Computed values

[r2SCAN] MgHg3Zn2S2Se4 (P1): energy of formation = -0.66 eV/atom
[PBEsol] ScZr2N3 (P-3m1, no. 164), on the lattice of YZr2N3: mean distance to the nearest neighbour = 2.319 Å, mean distance from the Sc site to its 6 nearest neighbours = 2.320 Å
[r2SCAN] Au2Pd3In (P-6m2): volume = 17.1 Å³/atom
[r2SCAN] BaSr2Tl3S3Cl3 (Cm), +2% biaxial strain in the (001) plane, other dimensions held: lowest optical phonon at the zone centre (negative if imaginary) = 39.00 cm⁻¹, mean electronic relative permittivity = 4.035, long-wavelength refractive index (mean over directions) = 2.009
[MACE-MPA-0 (machine-learned potential)] CdBe3S3Se (Pmm2, no. 25), +3% uniaxial strain along [100]: volume = 18.1 Å³/atom
[Stillinger-Weber (force field)] Zn2SeS (Cm, no. 8): energy of mixing from ZnS and ZnSe in the P63mc structure = 7.629 meV/atom
[LAK] SbFeO3 (Pm) (remark: not the ground state): net moment = 1.00 μB/atom
[HSE06] Co2Fe3 (C2/m, no. 12): density of states within about 0.2 eV of the Fermi level = 0.257 states/eV per atom, spin polarisation near the Fermi level = -6.90 %, largest spin moment on one atom = 3.123 μB